Calculated properties

Q: What does PBEsol (partly with r2SCAN force constants) + T-matrix and Boltzmann transport give for Sb on Be's site in wurtzite BeO in P63mc (charge +1, no free-carrier scattering, 1e20 defects/cm³) (remark: the same calculation in r2SCAN missed its lab check on dopants that give free carriers)?
A: The mean rate of pure mass-difference scattering of phonons by defects at 3 THz is 30 ns⁻¹, the mean rate of pure mass-difference scattering of phonons by defects at 4 THz is 470 ns⁻¹, the mean rate of pure mass-difference scattering of phonons by defects at 6 THz is 120 ns⁻¹, the mean rate of pure mass-difference scattering of phonons by defects at 8 THz is 55 ns⁻¹, the mean rate of pure mass-difference scattering of phonons by defects at 12 THz is 55 ns⁻¹ and the mean rate of pure mass-difference scattering of phonons by defects at 16 THz is 69 ns⁻¹.

Q: What does transition-state theory on rev-vdW-DF2//r2SCAN+rVV10 give for the reaction O-H* + HfCp2Me2 → O-Hf(C5H5)2Me* + CH4 (HfCp2Me2 = bis(cyclopentadienyl)dimethylhafnium) at a full inhibitor layer of acetic acid (bound by AcOH + OH* → C2H3O2* + H2O; 3.4 per nm²) on a-SiO2 with a surface OH coverage of 4.1 per nm² (1.45 nm² cell, gas at 10 Pa) (remark: not checked against measurements; a spectator ligand has slipped on or left its metal; one patch of a glass that a learned potential made; the slab has a lower form; with estimated vibrations)?
A: The lg(r_net / s⁻¹) per site, competing pathways excluded, T = 150 °C is -12.9, the lg(r_net / s⁻¹) per site, competing pathways excluded, T = 250 °C is -10.8 and the lg(r_net / s⁻¹) per site, competing pathways excluded, T = 350 °C is -9.4.